Calculated properties

compound, space group, functional, result
monoclinic NiAgO2, C2/m, r2SCAN, density 7.28 g/cm³; cohesive energy 4.11 eV/atom; states at Fermi level 0.25 per eV per atom
rhombohedral HfMgO3, R-3, r2SCAN, density 7.27 g/cm³; energy above competing phases 56 meV/atom; cohesive energy 6.73 eV/atom
monoclinic CoCs2O3, C2/m, r2SCAN+U, density 4.29 g/cm³; energy above competing phases 68 meV/atom
trigonal VCrLiF6, P-31c, PBE, density 3.70 g/cm³; energy above competing phases 36 meV/atom; cohesive energy 4.70 eV/atom